First-principles data

Formula  Case  Method  Remark  Energy relative to the polar form [meV per 4-atom cell]
two-dimensional GeSe monolayer with the SnS-type lattice  at -2% strain along the armchair axis with the other axis held, in a form with the polar displacement turned along the zigzag axis, on the polar form's lattice  r²SCAN  not checked against measurements; the gap closes away from the polar form, so it's sensitive to the k-mesh  602.26
an SnS-type monolayer of GeS  in a form with the cell's two metals shifted opposite ways, on the polar form's lattice  PBEsol  not checked against measurements  92.11
two-dimensional SnSe monolayer with the SnS-type lattice  at +4% biaxial strain, in a form with the cell's two metals shifted opposite ways, on the polar form's lattice  r²SCAN  not checked against measurements  102.79
two-dimensional SnTe monolayer with the SnS-type lattice  biaxial strain ε = -2%, zero polar displacement, lattice fixed to that of the polar phase  LDA  not checked against measurements; it has no polar well  0.00
SnS-structured SnS in the monolayer limit  in a form with the polar displacement along the diagonal, on its own relaxed lattice  LDA  not checked against measurements  0.31